When the (010) surface of beta-FeP4 (C2/c) (ending in FeP2 over 2 P) is calculated with r2SCAN meta-GGA, the outward relaxation of surface Fe atoms relative to the slab center is -0.28 Å and the outward relaxation of surface P atoms relative to the slab center is 0.05 Å.

We ran r2SCAN meta-GGA on the (100) surface of B2 NiGa (Pm-3m) (ending in half a plane of Ga over Ni) and found that its outward relaxation of surface Ga atoms relative to the slab center is -0.18 Å.

We ran r2SCAN meta-GGA on DyOs₂Si₂(101) surface (I4/mmm) (terminated by half a layer of Dy over Os) and found that its outward relaxation of surface Dy atoms relative to the slab center is -0.34 Å.

We ran r²SCAN+rVV10 on Cd₂ZnTe₃(010) surface (Cc) (terminated by CdZnTe₂ over Te) and found that its outward relaxation of surface Cd atoms relative to the slab center is -0.52 Å, its outward relaxation of surface Te atoms relative to the slab center is 0.22 Å and its outward relaxation of surface Zn atoms relative to the slab center is -0.58 Å.

When C₁₂H₁₆CaK₂N₁₂O₁₆(110) surface (C2/m) (terminated by 2 H over 2 O) is calculated with r²SCAN+rVV10, the outward relaxation of surface H atoms relative to the slab center is 0.04 Å.

When FeNb₄S₈(0001) surface (P6₃/mmc) (terminated by half a layer of Fe over 4 S) is calculated with r2SCAN meta-GGA, the outward relaxation of surface Fe atoms relative to the slab center is -0.35 Å.

We ran r2SCAN meta-GGA on the (110) surface of Sc2Sb (P4/nmm) (ending in half a plane of Sc over ScSb) and found that its outward relaxation of surface Sc atoms relative to the slab center is -0.05 Å.

We ran r²SCAN+U on the (100) surface plane of BiNiO(AsO₄) (P1̄) (terminated by BiO over O) and found that its outward relaxation of surface Bi atoms relative to the slab center is -0.11 Å and its outward relaxation of surface O atoms relative to the slab center is 0.00 Å.

We ran r2SCAN meta-GGA on the (010) surface plane of PN₂H (phospham) (P2₁2₁2₁) (terminated by N over H) and found that its outward relaxation of surface N atoms relative to the slab center is -0.09 Å.

We ran r2SCAN meta-GGA on FeRh₂Se₄(100) surface (C2/m) (terminated by half a layer of Fe over 2 Se) and found that its outward relaxation of surface Fe atoms relative to the slab center is -0.39 Å.

When the (001) surface plane of β-tungsten oxide (W₁₀O₂₉) (terminated by WO over O) is calculated with r2SCAN meta-GGA, the outward relaxation of surface W atoms relative to the slab center is -0.06 Å and the outward relaxation of surface O atoms relative to the slab center is 0.36 Å.

We ran r2SCAN meta-GGA on the (100) surface of Mo5Ge3 (I4/mcm) (ending in Mo over Ge) and found that its outward relaxation of surface Mo atoms relative to the slab center is -0.42 Å.

We ran r²SCAN+rVV10 on GeVTe₃(012̄) surface (P1̄) (terminated by Te over Ge) and found that its outward relaxation of surface Te atoms relative to the slab center is 0.00 Å.

When Ag₂CdSnTe₄(001) surface (I4̄2m) (terminated by half a layer of Ag over 2 Te) is calculated with r²SCAN+rVV10, the outward relaxation of surface Ag atoms relative to the slab center is -1.40 Å.

We ran r2SCAN meta-GGA on VWMo₂(111) surface (Fm3̄m) (terminated by half a layer of V over Mo) and found that its outward relaxation of surface V atoms relative to the slab center is -0.35 Å.

When the (0001) surface of BaSrZn2Sn2 (P-3m1) (ending in half a plane of Sr over ZnSn) is calculated with r2SCAN meta-GGA, the outward relaxation of surface Sr atoms relative to the slab center is -0.45 Å.

We ran r2SCAN meta-GGA on CsAgF₃(110) surface (I4/mcm) (terminated by half a layer of Cs over F) and found that its outward relaxation of surface Cs atoms relative to the slab center is -0.18 Å.

When Y₄Mg₃Ru₂(001) surface (P2/m) (terminated by Mg over Y) is calculated with r2SCAN meta-GGA, the outward relaxation of surface Mg atoms relative to the slab center is -0.17 Å.

We ran r²SCAN+U on inverse trirutile Cr₂WO₆(100) surface (terminated by 3 O over Cr₂W) and found that its outward relaxation of surface O atoms relative to the slab center is 0.07 Å.

When CdZnSe₂(001) surface (P4̄m2) (terminated by half a layer of Zn over Se) is calculated with r²SCAN+rVV10, the outward relaxation of surface Zn atoms relative to the slab center is -1.20 Å.

When Sr₂RhN(100) surface (P4/mmm) (terminated by half a layer of Sr over SrRhN) is calculated with r²SCAN+rVV10, the outward relaxation of surface Sr atoms relative to the slab center is -0.25 Å.

When La₅Tl₃(101) surface (I4/mcm) (terminated by La over Tl) is calculated with r2SCAN meta-GGA, the outward relaxation of surface La atoms relative to the slab center is -0.43 Å.

When the (100) surface of Y3RuPd2 (P4/mmm) (ending in half a plane of RuPd2 over 3 Y) is calculated with r2SCAN meta-GGA, the outward relaxation of surface Ru atoms relative to the slab center is -0.54 Å and the outward relaxation of surface Pd atoms relative to the slab center is -0.24 Å.

When the (001) surface of Cu2CdSiS4 (I-42m) (ending in half a plane of Cu over 2 S) is calculated with r2SCAN meta-GGA, the outward relaxation of surface Cu atoms relative to the slab center is -1.02 Å.